Computed values

Calculations on GeSiO4 (P321) (P321 order with 62% unlike pairs) with r2SCAN meta-GGA yield a total energy with respect to the P63-ordered phase of -4.214 meV per atom.